[a collision-limit estimate on CCSD(T)//PBE0-D3(BJ)] gas-phase reaction Mg(OtBu)2 → Mg(OtBu) + OtBu (remark: not checked against measurements): upper-limit estimate of log10(k∞ / s⁻¹) at T = 200 °C = -26.5, upper-limit estimate of log10(k∞ / s⁻¹) at T = 300 °C = -18.6, upper-limit estimate of log10(k∞ / s⁻¹) at T = 400 °C = -13.0
[a collision-limit estimate on PBE0-D3(BJ)] gas-phase reaction GaMe2(OSiH3) → GaMe(OSiH3) + Me (remark: not checked against measurements): upper-limit estimate of log10(k∞ / s⁻¹) at T = 200 °C = -15.7, upper-limit estimate of log10(k∞ / s⁻¹) at T = 300 °C = -9.8, upper-limit estimate of log10(k∞ / s⁻¹) at T = 400 °C = -5.7
[a collision-limit estimate on CCSD(T)//PBE0-D3(BJ)] gas-phase reaction GeMe3(CF3) → GeMe2(CF3) + Me (remark: not checked against measurements): upper-limit estimate of log10(k∞ / s⁻¹) at T = 200 °C = -19.1, upper-limit estimate of log10(k∞ / s⁻¹) at T = 300 °C = -12.5, upper-limit estimate of log10(k∞ / s⁻¹) at T = 400 °C = -7.8
[a collision-limit estimate on CCSD(T)//PBE0-D3(BJ)] gas-phase reaction MnCp(C2H4)(CO)2 → MnCp(CO)2 + C2H4 (remark: not checked against measurements; a ground state's spin is unsure): upper-limit estimate of log10(k∞ / s⁻¹) at T = 200 °C = 2.7, upper-limit estimate of log10(k∞ / s⁻¹) at T = 300 °C = 5.7, upper-limit estimate of log10(k∞ / s⁻¹) at T = 400 °C = 7.8
[a collision-limit estimate on CCSD(T)//PBE0-D3(BJ)] gas-phase reaction GaH2(SiH3) → GaH2 + SiH3 (remark: not checked against measurements): upper-limit estimate of log10(k∞ / s⁻¹) at T = 200 °C = -15.1, upper-limit estimate of log10(k∞ / s⁻¹) at T = 300 °C = -9.5, upper-limit estimate of log10(k∞ / s⁻¹) at T = 400 °C = -5.6
[a collision-limit estimate on PBE0-D3(BJ)] gas-phase reaction SiH2(NHMe2) → SiH2 + HNMe2 (remark: not checked against measurements): upper-limit estimate of log10(k∞ / s⁻¹) at T = 200 °C = 1.4, upper-limit estimate of log10(k∞ / s⁻¹) at T = 300 °C = 4.3, upper-limit estimate of log10(k∞ / s⁻¹) at T = 400 °C = 6.3
[a collision-limit estimate on r2SCAN-D4//PBE0-D3(BJ)] gas-phase reaction Sc(SiMe3)3 → Sc(SiMe3)2 + SiMe3 (remark: not checked against measurements): upper-limit estimate of log10(k∞ / s⁻¹) at T = 200 °C = -1.9, upper-limit estimate of log10(k∞ / s⁻¹) at T = 300 °C = 1.9, upper-limit estimate of log10(k∞ / s⁻¹) at T = 400 °C = 4.6
[a collision-limit estimate on ωB97M-V//PBE0-D3(BJ)] gas-phase reaction SiF3(acac) → SiF3 + acac, acac: acetylacetonato (remark: not checked against measurements): upper-limit estimate of log10(k∞ / s⁻¹) at T = 200 °C = -31.0, upper-limit estimate of log10(k∞ / s⁻¹) at T = 300 °C = -22.0, upper-limit estimate of log10(k∞ / s⁻¹) at T = 400 °C = -15.6
[a collision-limit estimate on CCSD(T)//PBE0-D3(BJ)] gas-phase reaction Be(OiPr)2 → Be(OiPr) + OiPr (remark: not checked against measurements): upper-limit estimate of log10(k∞ / s⁻¹) at T = 200 °C = -38.6, upper-limit estimate of log10(k∞ / s⁻¹) at T = 300 °C = -28.5, upper-limit estimate of log10(k∞ / s⁻¹) at T = 400 °C = -21.4
[a collision-limit estimate on r2SCAN-D4//PBE0-D3(BJ)] gas-phase reaction Hf(NH2)(OMe)3 → Hf(NH2)(OMe)2 + OMe (remark: not checked against measurements): upper-limit estimate of log10(k∞ / s⁻¹) at T = 200 °C = -32.0, upper-limit estimate of log10(k∞ / s⁻¹) at T = 300 °C = -23.1, upper-limit estimate of log10(k∞ / s⁻¹) at T = 400 °C = -16.8
[a collision-limit estimate on ωB97M(2)//PBE0-D3(BJ)] gas-phase reaction Rh(hfac)(CO)2 → Rh(hfac)(CO) + CO, hfac: hexafluoroacetylacetonato (remark: not checked against measurements): upper-limit estimate of log10(k∞ / s⁻¹) at T = 200 °C = -6.4, upper-limit estimate of log10(k∞ / s⁻¹) at T = 300 °C = -2.1, upper-limit estimate of log10(k∞ / s⁻¹) at T = 400 °C = 1.0
[a collision-limit estimate on ωB97M(2)//PBE0-D3(BJ)] gas-phase reaction Si(NMe2)3(OiPr) → Si(NMe2)3 + OiPr (remark: not checked against measurements): upper-limit estimate of log10(k∞ / s⁻¹) at T = 200 °C = -36.2, upper-limit estimate of log10(k∞ / s⁻¹) at T = 300 °C = -26.2, upper-limit estimate of log10(k∞ / s⁻¹) at T = 400 °C = -19.2